Calculated properties

crystal & symmetry & theory & reciprocal screening length [Å⁻¹] \\
\hline
monoclinic AlCdSbS & Cc, no. 9 & a fit to the RPA's screening (on r2SCAN's bands) & 1.17 \\